Simulation summary

Within transition-state theory on optB88-vdW//r2SCAN+rVV10, the reaction O-H* + SiH(NMe2)3 → O-SiH(NMe2)2* + HNMe2 (SiH(NMe2)3 = tris(dimethylamino)silane) on methylated amorphous SiO$_2$ with 2.8 × 10¹⁴ Si-CH$_3$/cm² and 1.4 × 10¹⁴ OH/cm² (SiOCH model) (1.45 nm² cell, gas at 10 Pa) (remark: not checked against measurements; one patch of a glass that a learned potential made; the slab may have a lower form) is found to have a log10 of the rate constant of desorption of the gaseous product in s⁻¹ (250 °C) of 12.7.